| Formula | Space group | Method | Result |
|---|---|---|---|
| Pd$_{6}$Au$_{3}$Zn | P2$_{1}$/m | r2SCAN meta-GGA | mean Bader charge (Pd) -0.05 e; mean Bader charge (Au) -0.10 e; mean Bader charge (Zn) 0.57 e |
| FrHgF4 | C2/c | r2SCAN shifted to the HSE06 gap | refractive index at long wavelengths 1.78; electronic permittivity 3.16; refractive index at 589 nm 2.10; birefringence at long wavelengths 0.162; birefringence at 589 nm 0.703; onset of direct absorption at 1 per μm 2.12 eV |
| La5AsTe5 | C2/m | r2SCAN+rVV10 | states at the Fermi level per eV per atom of its element (La 5d) 0.67; states at the Fermi level per eV per atom of its element (La 4f) 0.093; states at the Fermi level per eV per atom of its element (As 4s) 0.001; states at the Fermi level per eV per atom of its element (As 4p) 0.054; states at the Fermi level per eV per atom of its element (Te 5s) 0.001; states at the Fermi level per eV per atom of its element (Te 5p) 0.052 |
| Au$_{2}$Ga$_{3}$ | P$\bar{3}$m1 | r2SCAN meta-GGA | colour CIELAB (L*) 91; colour CIELAB (a*) 2; colour CIELAB (b*) 1; colour CIELAB (C*) 2 |
| KSrVCl$_{6}$ | P$\bar{3}$1c | HSE06 hybrid DFT | computed least direct gap 3.14 eV |
| EuLuSe2 | R-3m | r2SCAN meta-GGA | nearest neighbours (Lu–Se) 2.83 Å; nearest neighbours (Eu–Se) 3.01 Å |
| Cs$_{2}$NpBr$_{4}$Cl$_{2}$ | C2/m | r2SCAN+U | nearest neighbours (Np–Cl) 2.60 Å; nearest neighbours (Np–Br) 2.78 Å; nearest neighbours (Cs–Cl) 3.80 Å |
| PdRuTe4 | P21/c | r2SCAN meta-GGA | states at Fermi level with spin-orbit coupling 0.71 per eV per atom |